Simulation summary

- Zr₂Hf₂N₃ [#139]: MACE-MPA-0 (machine-learned potential) volume per atom 13.6 Å^3/atom
- SnPd₅Se₂ [#139], -3% isotropic strain within the (001) plane: r²SCAN+D3(BJ) DOS near E_F (about ±0.2 eV) 0.322 states/eV per atom, total energy per atom referenced to zero strain 16.85 meV per atom, mean in-plane stress (negative in compression) -5.777 GPa
- KFrBr₂ [#166]: HSE06 minimum optical phonon frequency ω_min at the Γ point (imaginary modes negative) 48.58 cm^-1
- Pt₃Mo₅ [#65]: r²SCAN formation energy per atom -0.20 eV/atom